r2SCAN meta-GGA gives ZrAsSe (P4/nmm) an occupied Se 4p band centre relative to E_F of -4.40 eV.
r²SCAN+rVV10 gives Y6GeBi2Te3 (C2/m) an occupied Bi 6s band centre relative to E_F of -11.44 eV, a 6p-projected electron count per Bi site in the occupied bands of 3.9, an occupied Bi 6p band centre relative to E_F of -2.83 eV, a 5s-projected electron count per Te site in the occupied bands of 1.6, an occupied Te 5s band centre relative to E_F of -12.57 eV and a 5p-projected electron count per Te site in the occupied bands of 4.6.
r²SCAN+rVV10 gives Cs3LiU2S6 (C2/m) an occupied S 3p band centre relative to E_F of -3.06 eV.
r²SCAN+rVV10 gives Pa2NiBi4 (P-4m2) an occupied Bi 6s band centre relative to E_F of -11.16 eV, a 6p-projected electron count per Bi site in the occupied bands of 3.2 and an occupied Bi 6p band centre relative to E_F of -2.95 eV.
r²SCAN+rVV10 gives Ta3VMoSe10 (R3m) an occupied Se 4p band centre relative to E_F of -3.20 eV.
r2SCAN meta-GGA predicts that Yb2Ni12P7 (P-6) has an occupied P 3p band centre relative to E_F of -5.38 eV.
r²SCAN+rVV10 gives Rb2Pu3Se6 (C2/m) an occupied Se 4p band centre relative to E_F of -2.40 eV.
r2SCAN meta-GGA predicts that Y6SbP2Se3 (C2/m) has an occupied P 3p band centre relative to E_F of -3.44 eV, a 4p-projected electron count per Se site in the occupied bands of 4.7 and an occupied Se 4p band centre relative to E_F of -4.71 eV.
r²SCAN+rVV10 gives Y7SbP5 (Cmcm) an occupied P 3p band centre relative to E_F of -3.00 eV.
r²SCAN+rVV10 predicts that TlCuSnTe3 (P21/m) has an occupied Sn 5s band centre relative to E_F of -7.46 eV, a 5p-projected electron count per Sn site in the occupied bands of 2.2, a 5s-projected electron count per Te site in the occupied bands of 1.8, an occupied Te 5s band centre relative to E_F of -11.16 eV, a 5p-projected electron count per Te site in the occupied bands of 4.4 and an occupied Te 5p band centre relative to E_F of -2.58 eV.
r²SCAN+rVV10 gives Ba2In2Bi2Sb (C2/m) an occupied Bi 6s band centre relative to E_F of -10.64 eV, a 6p-projected electron count per Bi site in the occupied bands of 3.7, an occupied Bi 6p band centre relative to E_F of -2.04 eV, a 5s-projected electron count per Sb site in the occupied bands of 1.6, an occupied Sb 5s band centre relative to E_F of -8.94 eV and a 5p-projected electron count per Sb site in the occupied bands of 4.3.
r2SCAN meta-GGA gives NaLaCu2P2 (P-3m1) an occupied P 3p band centre relative to E_F of -3.05 eV.